DFT results

We ran r²SCAN+rVV10 on Sr3Ni4 (space group P31m) (remark: the magnetic order is undecided) and found that its magnetization M is 0.12 μB per atom.

When Li2Nb3O6H (space group P-6m2) is calculated with DFT (r2SCAN), the mean atomic volume is 9.4 Å^3/atom.

When TaW2Pd (space group P4/mmm) is calculated with DFT (r2SCAN), the magnetization M is 0.00 μB per atom.

When a neutral O vacancy defect (Vac_O) in CaMg3O4 (space group R-3m) is calculated with r²SCAN with the RPA's correction, the RPA-corrected vacancy formation energy of the most electronegative element is 7.39 eV.

We ran DFT (r2SCAN) on La2ON (space group P4/mmm) (substrate: Ag(001)) and found that its epitaxial strain on Ag(001) (best simple match) is 10.9 %, its lattice mismatch strain on Ag(001) (best symmetry-preserving match) is 10.9 %, its in-plane strain for the best simple symmetry-conserving match to the silver (001) substrate is 10.9 % and its minimal coincident interface area (MCIA) with Ag(001) at 2% tolerance is 67 Å².

We ran hybrid DFT (HSE06) on Na3Sb2Te2O12F (space group Cm) and found that its computed Eg (direct) is 2.50 eV and its computed band gap with SOC is 2.47 eV.

We ran DFT (r2SCAN) on Zr4SiCN4(10-14) (space group R3m) and found that its surface energy is 2.26 J/m2.

We ran DFT (r2SCAN) on TiSi2O6 (space group C2/c) and found that its computed Eg (direct) is 4.72 eV.

We ran DFT (r2SCAN) on Ba9MnSn9Ge8 (space group R3m) and found that its formation energy from the elements is -0.61 eV per atom.

We ran r²SCAN+rVV10 on CuIn3P2Te2(001) (space group P-4m2) and found that its ionization energy is 5.66 eV.

We ran DFT (r2SCAN) on KNaF2 (space group P63/mmc) and found that its optical dielectric constant calculated with r2SCAN is 1.93.

We ran PET-MAD, on structures that it relaxed and DFT didn't on La2BiN(100) (space group P4/nmm) (remark: on (100), N next to La, H to N) and found that its NH3 dissociation final-state energy EFS (adjacent fragments, ML potential energies and geometries) is -1.88 eV.

We ran DFT (r2SCAN) on HfTa2GeC2 (space group P63/mmc) and found that its mean atomic volume is 13.5 Å^3/atom.

When CdZn3Ga4Sb4Te4 (space group Pm) is calculated with r²SCAN+rVV10, the mean atomic volume is 29.0 Å^3/atom.

When Cs2La2S3 (space group R-3m) is calculated with rev-vdW-DF2, the magnetization M is 0.02 μB per atom.

When Zn2P2Se6 (space group C2/c) is calculated with r²SCAN+U+rVV10, the magnetization M is 0.00 μB per atom.